DFT results

1. adsorbate-free Rh (111) facet, surface Rh atom (bonded to H and 9 Rh, and to C of the adsorbate; 0.1 Å above the adsorbate-free surface's top heavy atom; one of 2 alike) beside intact adsorbed Ru(EtCp)2, adsorbate coverage of 1.01 per nm²: r2SCAN on r2SCAN+rVV10 geometries (remark: partly dissociated, with a bond stretched by over 18%) initial-state Bader charge of Rh (no core hole) 0.01 e, net Bader charge of the core-ionized rhodium atom, core-hole charge included -0.10 e, max–min spread in initial-state Rh 3d5/2 chemical shifts among like atoms 0.13 eV
2. one rhodium atom on free-standing graphene with a six-atom hole (one ring) whose 6 rim atoms are replaced by nitrogen, at its adsorption site: r2SCAN+rVV10 Bader charge of Rh 0.68 e, m_Hirshfeld(Rh) 0.00 μB, total spin moment M_tot 0 μB, minimum Rh–N separation 1.99 Å
3. single Rh atom on S-deficient freestanding monolayer 1H-TaS₂, one S atom removed from the top surface, adsorption geometry, approach from the underside: rev-vdW-DF2 Bader charge of Rh -0.27 e, m_Hirshfeld(Rh) 0.00 μB, total spin moment M_tot 0 μB, minimum Rh–S separation 2.34 Å, minimum Rh–Ta separation 2.56 Å